crystal  space group  method  remark  CO2 dissociation TS energy (RPBE) [eV]
(001) ordered Mg0.25Zn2.75Ni2Ge surface  No. 44  RPBE  on the Ni2Zn side of (001), C next to Ni, O to Mg and Ni  0.46